Computed values

Q: What does rev-vdW-DF2 give for a bilayer of H-WSeTe (Te-W-Se from the bottom) on H-WSeTe (Se-W-Te from the bottom) in AbA BaB stacking (stacking listed bottom to top, anions in uppercase) (remark: not checked against measurements)?
A: The VBM relative to the vacuum level above is -5.426 eV and the conduction-band minimum (CBM) measured from the upper-surface vacuum level is -4.295 eV.

Q: What does r2SCAN+rVV10 give for a single H-WTe2 sheet on a polar single sheet of Ga2S3 in the α-In2Se3 structure type (1×1 on 1×1 cells, the polar layer strained to fit, the polar layer's dipole away from H-WTe2, which lies on its sixfold side) (remark: not checked against measurements)?
A: The valence band maximum at the K point with respect to the top-surface vacuum level is -4.900 eV, the proportion of the valence-band-edge state localised in layer 1 from the bottom is 1 %, the proportion of the valence-band-edge state localised in layer 2 from the bottom is 99 %, the conduction band minimum at M relative to the top vacuum level is -4.743 eV, the projected weight of the lowest-energy conduction band state on layer 1 from the bottom is 96 % and the projected weight of the lowest-energy conduction band state on layer 2 from the bottom is 4 %.